Simulation summary

When C₁₇H₁₈FeO [P1] is calculated with r2SCAN+rVV10, the Fe 3d electron count per atom (filled states) is 6.7, the occupied Fe 3d band centre relative to the VBM is -0.61 eV, the H 1s electron count per atom (filled states) is 0.7, the occupied H 1s band centre relative to the VBM is -6.55 eV, the C 2p electron count per atom (filled states) is 2.8 and the occupied C 2p band centre relative to the VBM is -5.43 eV.
We ran r2SCAN+U+rVV10 on amarantite Fe₂O(SO₄)₂·7H₂O and found that its Fe 3d electron count per atom (filled states) is 5.6, its occupied Fe 3d band centre relative to the VBM is -5.43 eV, its H 1s electron count per atom (filled states) is 0.4, its occupied H 1s band centre relative to the VBM is -6.78 eV, its S 3p electron count per atom (filled states) is 1.2 and its occupied S 3p band centre relative to the VBM is -6.14 eV.